zinc cadmium selenide (Zn8CdSe9) in #8, middle pair by DFT-PBEsol -> pair binding energy (negative = bound) -0.051 eV
In4Ga4Te7I in #8, dopants close together by MS0 (remark: doubtful: it includes the strain energy of another functional's geometry) -> pair binding energy (negative = bound) 0.198 eV
gallium lead aluminum nitride (Ga13Pb2Al10N25) in #1, middle pair by DFT-r2SCAN -> pair binding energy (negative = bound) -0.156 eV
lithium gallium germanide (Li2Ga22Ge3) in #1, dopants close together by DFT-PBEsol (remark: doubtful: the cells may differ in a second way, such as a distortion that only some of them made, so their differences needn't come from the stated change) -> pair binding energy (negative = bound) -0.445 eV
Cd3Zn13Au2Se12Te6 in P1, close pair by MACE-MPA-0 (machine-learned potential) -> pair binding energy (negative = bound) -0.057 eV
Mg3Zn18S9P2Te10 in Cm, close pair by DFT-r2SCAN (remark: doubtful: the k-mesh, or the interpolation on it, may be too coarse) -> pair binding energy (negative = bound) 0.104 eV
Ba4Mg2AsO5 in #1, widely separated impurity pair by r²SCAN+D4 (remark: doubtful: it includes the strain energy of another functional's geometry) -> pair binding energy (negative = bound) -3.170 eV
niobium rhenium nitride (Nb8ReN9) in #8, dopants close together by DFT-PBEsol (remark: doubtful) -> pair binding energy (negative = bound) 0.518 eV
Hg3Zn12S3As2Se10 in #8, middle pair by DFT-PBEsol (remark: doubtful: the reference from which the result counts may be unsound) -> pair binding energy (negative = bound) 0.148 eV
tantalum bismuth sulfide (Ta4BiS7) in #12, dopants close together by r²SCAN+D3(BJ) (remark: doubtful: the cells may differ in a second way, such as a distortion that only some of them made, so their differences needn't come from the stated change) -> pair binding energy (negative = bound) -0.164 eV
Zr-Ru compound ZrRu17 in #12, dopants close together by TM (remark: doubtful: it includes the strain energy of another functional's geometry) -> pair binding energy (negative = bound) 0.219 eV
strontium lutetium oxide (Sr5LuO12) in #8, dopants close together by HISS (remark: doubtful: it includes the strain energy of another functional's geometry) -> pair binding energy (negative = bound) -0.607 eV